Within ωB97M-V//PBE0-D3(BJ), the gas-phase reaction In(OtBu)3 → In(OH)(OtBu)2 + Me2C=CH2 (remark: not checked against measurements) is found to have a reaction enthalpy at 298 K of 67.1 kJ/mol, a Gibbs energy of reaction at 298 K and 1 bar of 7 kJ/mol, a Gibbs energy of reaction at 500 K and 1 bar of -36 kJ/mol and a Gibbs energy of reaction at 700 K and 1 bar of -79 kJ/mol. Within r2SCAN-D4//PBE0-D3(BJ), the gas-phase reaction BCl3 + H2O → BCl2(OH) + HCl is found to have a reaction enthalpy at 298 K of -56.5 kJ/mol. Within r2SCAN-D4//ωB97X-D3(BJ) (ωB97X-V for some structures), the gas-phase oxidative addition Ru(cymene) + H2O → RuH(cymene)(OH) (cymene: p-cymene) (remark: the same calculation in ωB97M-V missed its lab check on transition metals' reaction enthalpies) is found to have a reaction enthalpy at 298 K of -197.4 kJ/mol. TiI4 + SiH2Cl2 → TiHI3 + SiHCl2I (gas-phase ligand exchange) was studied in CCSD(T)//ωB97X-D3(BJ) (remark: not checked against measurements), where its reaction enthalpy at 298 K equals 106.2 kJ/mol. the gas-phase reaction Zr(N(CH3)2)3Cp → Zr(N(CH3)2)3 + Cp was studied in ωB97M(2)//PBE0-D3(BJ) (remark: not checked against measurements), where its reaction enthalpy at 298 K equals 418.3 kJ/mol. Within PW6B95-D3(BJ)//ωB97X-D3(BJ), the gas-phase reaction MoH2Cp2 + Si(NH2)4 → MoH(NH2)Cp2 + SiH(NH2)3 (second reactant: a molecular model of an amino group; surface modeled: silicon nitride) (remark: not checked against measurements) is found to have a reaction enthalpy at 298 K of 134.2 kJ/mol. Within PBE0-D3(BJ)//ωB97X-D3(BJ), the gas-phase protolysis Al(N(CH3)2)3 + CH3OH → Al(N(CH3)2)2(CH3O) + HN(CH3)2 is found to have a reaction enthalpy at 298 K of -45.5 kJ/mol. the gas-phase protolysis Ni(CH2CHCH2)Cp + HCOOH → Ni(CH2CHCH2)(HCOO) + CpH was studied in ωB97M-V//ωB97X-D3(BJ) (remark: this method missed its lab check on transition metals' reaction enthalpies), where its reaction enthalpy at 298 K equals 25.9 kJ/mol, its Gibbs energy of reaction at 100 °C and 1 bar equals 24.5 kJ/mol, its Gibbs energy of reaction at 200 °C and 1 bar equals 23.8 kJ/mol, its Gibbs energy of reaction at 300 °C and 1 bar equals 23.1 kJ/mol and its Gibbs energy of reaction at 400 °C and 1 bar equals 22.4 kJ/mol. Within ωB97M(2)//PBE0-D3(BJ), the gas-phase reaction NbBr5 → NbBr4 + Br (remark: not checked against measurements) is found to have a reaction enthalpy at 298 K of 212.9 kJ/mol. Within ωB97M(2)//PBE0-D3(BJ), the gas-phase reaction Al(EtCp)(CH3)2 → Al(EtCp)(CH3) + CH3 (remark: not checked against measurements) is found to have a reaction enthalpy at 298 K of 328.7 kJ/mol. Within CCSD(T)//ωB97X-D3(BJ), VCl$_{4}$ + Al(CH$_{3}$)$_{3}$ → V(CH$_{3}$)Cl$_{3}$ + Al(CH$_{3}$)$_{2}$Cl (gas-phase ligand exchange) (remark: not checked against measurements) is found to have a reaction enthalpy at 298 K of -51.0 kJ/mol. Within ωB97M(2)//PBE0-D3(BJ), the gas-phase reaction InH2Cl → InH + HCl (remark: not checked against measurements) is found to have a reaction enthalpy at 298 K of 126.1 kJ/mol. Within ωB97M-V//PBE0-D3(BJ), the gas-phase reaction SiMeCl3 + HF → SiFCl3 + CH4 is found to have a reaction enthalpy at 298 K of -119.9 kJ/mol, a Gibbs energy of reaction at 298 K and 1 bar of -118 kJ/mol, a Gibbs energy of reaction at 500 K and 1 bar of -117 kJ/mol and a Gibbs energy of reaction at 700 K and 1 bar of -114 kJ/mol. Within RPBE//PBE0-D3(BJ), the gas-phase reaction AlH2Cp → AlH2 + Cp (remark: not checked against measurements) is found to have a reaction enthalpy at 298 K of 287.1 kJ/mol. Within rev-vdW-DF2//PBE0-D3(BJ), the gas-phase reaction AlBr3 → AlBr2 + Br (remark: not checked against measurements) is found to have a reaction enthalpy at 298 K of 384.9 kJ/mol. the gas-phase reaction Si(OCH3)3(CH2CH2CH3) + Si(O)(OSiH3)2 → Si(OCH3)(OSiH3)2(OSi(OCH3)2(CH2CH2CH3)) (second reactant: a molecular model of a silanone, which is an Si=O; surface modeled: silica) was studied in r2SCAN-D4//ωB97X-D3(BJ) (remark: not checked against measurements), where its reaction enthalpy at 298 K equals -335.2 kJ/mol. the gas-phase reaction Rh2Cl2(PF3)4 → Rh2Cl2(PF3)3 + PF3 was studied in PBE0-D3(BJ) (remark: not checked against measurements), where its reaction enthalpy at 298 K equals 212.0 kJ/mol and its reaction entropy at 298 K and 1 bar equals 177 J/(mol K). Within optB88-vdW//PBE0-D3(BJ), the gas-phase reaction Pt(CH3)2(cod) → Pt(CH3)(cod) + CH3 (cod: 1,5-cyclooctadiene) (remark: not checked against measurements) is found to have a reaction enthalpy at 298 K of 289.3 kJ/mol. Within ωB97M(2)//PBE0-D3(BJ), the gas-phase reaction VCl4 + NH3 → VCl3(NH2) + HCl (remark: not checked against measurements) is found to have a reaction enthalpy at 298 K of 31.8 kJ/mol. the gas-phase reaction Al(N(CH3)2)2(MeCp) → Al(N(CH3)2)(MeCp) + N(CH3)2 was studied in r2SCAN-D4//PBE0-D3(BJ) (remark: not checked against measurements), where its reaction enthalpy at 298 K equals 321.5 kJ/mol. Within PBE0-D3(BJ), the gas-phase reaction SiMe3(NMe2) + NH3 → SiMe2(NH2)(NMe2) + CH4 is found to have a reaction enthalpy at 298 K of -62.0 kJ/mol and a reaction entropy at 298 K and 1 bar of -8 J/(mol K). the gas-phase oxidative addition WCp2 + H2 → WH2Cp2 was studied in PW6B95-D3(BJ)//ωB97X-D3(BJ) (remark: the same calculation in ωB97M-V missed its lab check on transition metals' reaction enthalpies; strong spin-orbit coupling is left out), where its reaction enthalpy at 298 K equals -169.9 kJ/mol. Within r2SCAN+rVV10//PBE0-D3(BJ), the gas-phase reaction Al(N(CH3)2)3 → AlH(N(CH3)2)2 + CH3NCH2 (remark: not checked against measurements) is found to have a reaction enthalpy at 298 K of 174.3 kJ/mol. Within CCSD(T)//PBE0-D3(BJ), the gas-phase reaction Zr(NMe2)3(OEt) → ZrH(NMe2)3 + MeCHO (remark: not checked against measurements) is found to have a reaction enthalpy at 298 K of 230.1 kJ/mol. the gas-phase ligand exchange WO2Cl2 + Zn(C2H5)2 → WO2(C2H5)Cl + Zn(C2H5)Cl was studied in CCSD(T)//ωB97X-D3(BJ) (remark: not checked against measurements), where its reaction enthalpy at 298 K equals -51.5 kJ/mol. Within CCSD(T)//PBE0-D3(BJ), the gas-phase reaction SiF(CH3)3 → Si(CH2)(CH3)2 + HF (remark: not checked against measurements) is found to have a reaction enthalpy at 298 K of 360.8 kJ/mol. Within rev-vdW-DF2//PBE0-D3(BJ), the gas-phase reaction MoO2Br2 → MoO2Br + Br (remark: not checked against measurements) is found to have a reaction enthalpy at 298 K of 369.6 kJ/mol. Within r2SCAN-D4//PBE0-D3(BJ), the gas-phase reaction Bi(NiPr2)3 → Bi(NHiPr)(NiPr2)2 + propene (remark: not checked against measurements) is found to have a reaction enthalpy at 298 K of 38.8 kJ/mol. Within PBE0-D3(BJ)//ωB97X-D3(BJ), NbF$_{5}$ + AlI$_{3}$ → NbF$_{4}$I + AlFI$_{2}$ (gas-phase ligand exchange) (remark: not checked against measurements) is found to have a reaction enthalpy at 298 K of 12.8 kJ/mol. Within CCSD(T)//PBE0-D3(BJ), the gas-phase reaction ZrH4 + NH3 → ZrH3(NH2) + H2 (remark: not checked against measurements) is found to have a reaction enthalpy at 298 K of -132.6 kJ/mol. the gas-phase reaction MoO2Br2 + Si(NH2)4 → MoO(NHSi(NH2)3)(OH)Br2 (second reactant: a molecular model of an amino group; surface modeled: silicon nitride) was studied in PBE0-D3(BJ)//ωB97X-D3(BJ) (ωB97X-V for some structures) (remark: not checked against measurements; the new group bends back onto the metal, which a surface may not allow), where its reaction enthalpy at 298 K equals -38.7 kJ/mol. the gas-phase reaction Ni(acac)2 + HF → NiF(acac) + Hacac (acac: acetylacetonato) was studied in ωB97M(2)//PBE0-D3(BJ) (remark: not checked against measurements; a ground state's spin is unsure), where its reaction enthalpy at 298 K equals 122.2 kJ/mol.